- tetragonal YRuPO (P4/nmm), +1% biaxial strain parallel to (001): SevenNet-0 (machine-learned potential) atomic volume 15.9 A^3/atom
- hexagonal Ag9InSn2 (P-6m2), -1.5% biaxial strain parallel to (0001): PBEsol (remark: doubtful) ΔE vs. the undeformed cell 4.657 meV/atom
- Ba2SrI6 (P-62m): PBEsol atomic volume 38.5 A^3/atom
- tetragonal Ti5Cr3 (P4/mmm): PBEsol E_f 0.06 eV per atom